First-principles data

w-AlN, pair made of a Mg substitutional on Al and a Zn substitutional on Al (Mg_Al–Zn_Al), charge +1, spin 3/2, about C1 symmetry, nucleus: N with 3 Al at 1.89 to 1.92 Å and 1 Zn at 2.07 Å, 6.12 Å from the atom with the most spin by PBEsol on HSE06 geometries (remark: the ground state is unsure) => ¹⁴N isotropic hyperfine coupling constant 2.89 MHz, ¹⁴N anisotropic hyperfine constant b (A∥ = a + 2b) 4.79 MHz, quadrupolar coupling constant C_Q for nitrogen-14 2.97 MHz, spin density integrated over the atom's Voronoi cell 0.344 electrons